Calculated properties

compound, space group, case, theory, remark, result
Cs2LiScCl6, Fm-3m, -, r2SCAN, doubtful, electron effective mass m* 2.69 m₀
BaCoBi2, No. 63, without spin polarization, vdW-DF-cx, -, average DOS within approximately ±0.4 eV of the Fermi level 0.869 states/eV per atom